Calculations on MnFe6Co (P4/mmm) (uniaxial strain ∥ [001]: +1.5%, transverse dimensions constant) with MEAM (force field) yield a total energy per atom referenced to zero strain of 1.946 meV atom⁻¹ and a uniaxial tensile stress (negative in compression) of 3.473 GPa. Calculations on Cd4HgS4Te (Cm) (under biaxial strain of +1.6% in the (001) plane, other dimensions fixed) with Stillinger-Weber (force field) yield a total energy per atom referenced to zero strain of 5.527 meV atom⁻¹ and an average in-plane stress (tensile positive) of 2.028 GPa. Calculations on Ag2O3 (Fdd2) (under +2.25% shear between [010] and [001]) with r²SCAN yield a total energy per atom referenced to zero strain of 1.065 meV atom⁻¹ and a τ of 1.213 GPa. With PET-OMAD-S (machine-learned potential), we obtain for Ba2Pt3CuSn4 (P-4m2) (uniaxial strain ∥ [001]: +4.5%, transverse dimensions constant) a total energy per atom referenced to zero strain of 15.72 meV atom⁻¹ and a uniaxial tensile stress (negative in compression) of 4.597 GPa. Calculations on zinc-blende GaN (F-43m) (-0.8% uniaxial strain along [110]) with Tersoff (force field) yield a total energy per atom referenced to zero strain of 0.584 meV atom⁻¹ and a uniaxial tensile stress (negative in compression) of -2.048 GPa. Calculations on Mn3Fe2Co2 (R3m) ((0001) biaxial strain, ε = +0.5%) with SevenNet-0 (machine-learned potential) yield a total energy per atom referenced to zero strain of 0.737 meV atom⁻¹ and an average in-plane stress (tensile positive) of 2.171 GPa. With r²SCAN, we obtain for Li2PbSnS2Se2 (P2) (under biaxial strain of +1.5% in the (001) plane, other dimensions fixed) a total energy per atom referenced to zero strain of 1.985 meV atom⁻¹ and an average in-plane stress (tensile positive) of 0.989 GPa. Calculations on YBO2Se (Cmc21) (under uniaxial strain of +2.4% in the [010] direction) with MACE-MPA-0+D3(BJ) (machine-learned potential) yield a total energy per atom referenced to zero strain of 1.345 meV atom⁻¹ and a uniaxial tensile stress (negative in compression) of 0.914 GPa. Calculations on AgInGa5 (P4/mmm) ((110) biaxial strain, ε = +2.4%) with PET-OMat-S (machine-learned potential) (remark: doubtful: it relaxed to a cell whose proportions differ from the given one's by over 8%) yield a total energy per atom referenced to zero strain of 3.747 meV atom⁻¹ and an average in-plane stress (tensile positive) of 1.163 GPa. Calculations on Ta3NbRu3Co (Amm2) (+4.5% shear strain between [100] and [001]) with r²SCAN yield a total energy per atom referenced to zero strain of 5.064 meV atom⁻¹ and a τ of 2.400 GPa. With GGA-PBEsol, we obtain for Mg3Au2Zn (Cmmm) (under uniaxial strain of -2% in the [010] direction) a total energy per atom referenced to zero strain of 1.971 meV atom⁻¹ and a uniaxial tensile stress (negative in compression) of -1.683 GPa. Calculations on NiPd2Fe (P4/mmm) (under biaxial strain of +2% in the (001) plane, other dimensions fixed) with EAM (force field) yield a total energy per atom referenced to zero strain of 11.28 meV atom⁻¹ and an average in-plane stress (tensile positive) of 6.538 GPa. With SevenNet-l3i5 (machine-learned potential), we obtain for NaYSSe (R3m) (under +4.5% shear between [0001] and [1-100]) a total energy per atom referenced to zero strain of 2.786 meV atom⁻¹ and a τ of 0.828 GPa. Calculations on AlAsSiS (P3m1) ((0001) biaxial strain, ε = -0.5%) with PET-OMAD-S+D3(BJ) (machine-learned potential) (remark: doubtful: it relaxed to a cell whose proportions differ from the given one's by over 8%) yield a total energy per atom referenced to zero strain of 0.412 meV atom⁻¹ and an average in-plane stress (tensile positive) of -0.651 GPa. With optPBE-vdW, we obtain for Te2PtS6 (C2/m) (under uniaxial strain of +1.5% in the [010] direction) a total energy per atom referenced to zero strain of 1.536 meV atom⁻¹ and a uniaxial tensile stress (negative in compression) of 1.365 GPa. Calculations on A15 Ta3Au (Pm-3n) (under biaxial strain of -3% in the (111) plane, other dimensions fixed) with PET-OMat-S (machine-learned potential) yield a total energy per atom referenced to zero strain of 41.55 meV atom⁻¹ and an average in-plane stress (tensile positive) of -13.47 GPa. With PET-OMat-S (machine-learned potential), we obtain for RhAu8 (I4/mmm) (+1.5% uniaxial strain along [001]) a total energy per atom referenced to zero strain of 0.296 meV atom⁻¹ and a uniaxial tensile stress (negative in compression) of 0.388 GPa. Calculations on K3NaNb4O12 (Im-3m) ((111) biaxial strain, ε = -1.2%) with PET-OMat-S (machine-learned potential) yield a total energy per atom referenced to zero strain of 3.640 meV atom⁻¹ and an average in-plane stress (tensile positive) of -3.688 GPa. Calculations on Hf4SnS7Se3 (P3m1) (under uniaxial strain of +0.8% in the [11-20] direction) with PET-OMat-S+D3(BJ) (machine-learned potential) yield a total energy per atom referenced to zero strain of 0.547 meV atom⁻¹ and a uniaxial tensile stress (negative in compression) of 0.955 GPa. With Tersoff (force field), we obtain for GeSi5 (P-3m1) (under uniaxial strain of -2% in the [0001] direction) a total energy per atom referenced to zero strain of 4.255 meV atom⁻¹ and a uniaxial tensile stress (negative in compression) of -3.327 GPa. With GGA-PBEsol, we obtain for Ca4Sn2S3O5 (Pm) ((001) biaxial strain, ε = -1%) a total energy per atom referenced to zero strain of 1.785 meV atom⁻¹ and an average in-plane stress (tensile positive) of -1.508 GPa. With GGA-PBEsol, we obtain for AgCuHgSnTe4 (I-4) (uniaxial strain ∥ [100]: +3%, transverse dimensions constant) a total energy per atom referenced to zero strain of 5.089 meV atom⁻¹ and a uniaxial tensile stress (negative in compression) of 1.774 GPa. Calculations on Cd2Hg2STe3 (P3m1) ((0001) biaxial strain, ε = -1%) with r²SCAN+D4+SOC yield a total energy per atom referenced to zero strain of 1.524 meV atom⁻¹ and an average in-plane stress (tensile positive) of -0.763 GPa. Calculations on MgPb3Sn2Se6 (P3m1) (under uniaxial strain of -2% in the [11-20] direction) with LDA yield a total energy per atom referenced to zero strain of 2.238 meV atom⁻¹ and a uniaxial tensile stress (negative in compression) of -1.404 GPa.